DFT-PBEsol run on Mo substituting for Al at the Σ3 (111)[1-10] symmetric tilt grain boundary in IrAl with the CsCl structure, 1 solute atom per 0.62 nm² (remark: not checked against measurements) finished: ΔE_seg for the lowest-energy segregation site, bulk IrAl substitutional reference (negative = attractive) = -2.47 eV